Task: estimate the HSE result for Zn 2p3/2 core-level photoemission in stannite Cu₂ZnSiTe₄ [I4̄2m].
Answer: core-level binding energy referenced to the VBM 1019.22 eV

Task: estimate the r²SCAN result for Ti 2p core-level photoemission in TiNb₃O₆ [R3̄] (reference: titanium, in space group 194).
Answer: core-level binding energy referenced to the VBM 456.50 eV, shift in binding energy 2.70 eV, initial-state shift 2.14 eV and final-state contribution to the CLS 0.56 eV

Task: estimate the r²SCAN result for Sn 3d core-level photoemission in Ag₂MgSnS₄ [I4̄] (reference: white tin, in space group 141).
Answer: core-level binding energy referenced to the VBM 485.89 eV, shift in binding energy 0.99 eV, initial-state shift 0.00 eV and final-state contribution to the CLS 0.99 eV

Q: What does r²SCAN give for C 1s core-level photoemission in C [Fd3̄m] (reference: graphite, in space group 194)?
A: The core-level binding energy referenced to the VBM is 284.62 eV, the shift in binding energy is 0.22 eV, the initial-state shift is -0.20 eV and the final-state contribution to the CLS is 0.42 eV.